Calculated properties

ordered Zn₀.₇₅Cd₀.₂₅Cl₂ (R-3m, no. 166) by LDA (VWN) (remark: doubtful) -> reciprocal of the direction-averaged inverse hole effective mass 1.362 mₑ